PBEsol on r2SCAN geometries predicts that interstitial Mn in amorphous Si2N2O (defect charge 0, ensemble average over cells) (remark: not checked against measurements; a learned potential made the glass; charge or spin leaves the guest in some cells; an electronic state is unsure; the guest binds to a flaw of the glass in some cells; the glass settles at the lowest site, which raises the barrier) has a barrier to migrate 10 Å from its lowest site of 2.92 eV. DD-PBE0 on HSE06 geometries gives the B-Cl pair (B_C–Cl_C) in 4H-silicon carbide (space group P6_3mc) (4H polytype, charge -1, spin 1/2, on the hexagonal site of C and the quasi-cubic site of C, about C1 symmetry, nucleus: Si with 4 C at 1.88 to 1.90 Å and 1 Si at 2.65 Å, 2.65 Å from the atom with the most spin) a net spin on the atom (in its Voronoi cell) of 0.057 electrons. rev-vdW-DF2 gives the band of the Si-N stretch of NH bonded to Hf and Si (one mode per cell) at the reacting site after the step N-H* + Hf(NMe2)4 → N-Hf(NMe2)3* + HNMe2 on Si3N4 (amorphous, surface NH2: 4.3 nm⁻², surface NH: 4.3 nm⁻²) (1.2 nm² supercell) (remark: not checked against measurements; one small patch, and a learned potential made the glass; the product may have lower forms) an infrared intensity (per cell, field normal to the surface) of 67 km/mol. r2SCAN gives a Rh dopant on a Zr site (Rh_Zr) in HfZrO4 (HZO) (space group Cmmm) a Bader charge of the Rh atom (defect charge -5) of -0.18 e. r2SCAN+rVV10 predicts that the ligand transfer Cl* + Sn(acac)2 → acac* + SnCl(acac), which hands acac to a top La atom (originally bonded to 8 Cl) on LaCl3(10-10) (1.96 nm² cell) has a length of the new O-La bond in the product of 2.30 Å. B3LYP-D4/C-PCM gives the first transition state in the aqueous oxidation of the Si-Ge bond of Si(GeH3)(OH)F-GeH3 (a cluster model of SiGe) by peracetic acid (3 further explicit waters, etchant at 1 mol/L, multistep oxidation; at this point: Si-O forms and H transfer) a Si-Ge distance (bond to the leaving group) of 2.398 Å, a magnitude of the imaginary frequency of 169 cm-1, a Si-O distance (forming bond) of 2.194 Å and an angle between the forming bond and the bond to the leaving group of 86 degrees. r2SCAN+rVV10 gives the reaction O-H* + SiH2(NEt2)2 → O-SiH2(NEt2)* + HNEt2 (first ligand exchange) on hydroxylated monoclinic-phase HfO2(001) at 7.6 bridging OH per nm² (1.06 nm² surface cell) a length of the new Si-O bond in the product of 1.95 Å. r2SCAN ΔSCF gives an O atom (neighbours Ga at 2.02 Å (which has 5 O), Ga at 2.04 Å (5 O), In at 2.17 Å (5 O), In at 2.24 Å (5 O); 2.66 Å from the defect) at an O vacancy holding one H (charge -1; as H on metal; the missing O was bonded to 3 In and 1 Ga; nearest metals Ga at 1.8 Å, In at 2.2 Å, In at 2.4 Å, In at 2.7 Å and Ga at 2.8 Å) in amorphous In-Ga oxide (In:Ga = 1:2) (remark: not checked against measurements; a learned potential made the glass; metals trap two of the electrons, and in HSE06 such forms are almost never as stable as charge +1; includes a lasting rearrangement of the glass; without the cell's charged background, about 0.2 eV higher per unit of positive charge) a core-level O 1s binding-energy shift (relative to its element's mean in the defect-free film) of 0.43 eV. r2SCAN molecular dynamics gives a primary B recoil in BN (boron nitride) (hexagonal BN structure, atom with 3 N neighbours, 192 atoms at 0 K, lattice from r2SCAN+rVV10, recoil direction [0.82 0.18 -1 0.92] (69° from a bond), passing 0.7 Å from the B atom 4.3 Å along the path, one run with a 35.7 eV recoil) a kinetic energy of the struck atom (at 2.23 fs) of 32.80 eV, a kinetic energy of the struck atom (at 3.13 fs) of 30.88 eV, a kinetic energy of the struck atom (at 4.53 fs) of 27.75 eV, a kinetic energy of the struck atom (at 7.01 fs) of 22.70 eV, a kinetic energy of the struck atom (at 10.33 fs) of 18.27 eV and a kinetic energy of the struck atom (at 15.37 fs) of 12.32 eV. r2SCAN predicts that the F-vacancy pair (F_i–V_Cu) in CuAl2 (copper dialuminide) (space group I4/mcm) (in a hole beside the vacant site) (remark: another form has nearly the same energy) has a relaxation volume (192-site supercell) of 7.2 Å³, a distance from the defect atom to the nearest Al atom of 1.77 Å and a distance from the F defect atom to the center of the vacant site of 3.21 Å. transition-state theory on PBEsol gives a single Zr adatom at a type-A step edge (square microfacet) of Pd(111) (remark: the same calculation in r2SCAN+rVV10 missed its lab check on barriers; the adatom is metastable, as it's lower once it enters or rearranges the surface; only a scale, as the barrier is under 3 kT) a rate per path of hopping on the terrace (250 °C) of 3.5e+11 s⁻¹ and a rate per path of hopping on the terrace (400 °C) of 5.6e+11 s⁻¹. BEEF-vdW on rescaled rev-vdW-DF2 geometries predicts that subsurface H interstitial in W(100) (H in its lowest-energy position at 2.15–4.3 Å depth, 1.2 atoms nm⁻²) has an absorption energy (H taken from gaseous ½ H2, negative if exothermic) of 1.01 eV.